non-crystalline SiO<sub>2</sub> carrying 4.1 OH per nm² of surface, C atom (in C4H10OSi; bonded to 3 H and O) of the adsorbed product of the step O-H* + O-Si(nPr)(OMe)2* → (O)2Si(nPr)(OMe)* + MeOH (earlier: Si(nPr)(OMe)3 binds at O-H and loses OMe as MeOH), surface coverage 0.69 nm⁻²
functional: PBEsol ΔSCF on r²SCAN+rVV10 geometries
remark: not checked against measurements; one small patch, and a learned potential made the glass; the surface is metastable, as it has a lower form; the product may have lower forms
core-level C 1s binding-energy shift (relative to C bonded to 3 H and O in gaseous Si(nPr)(OMe)3, a mean over 3 such atoms): 0.28 eV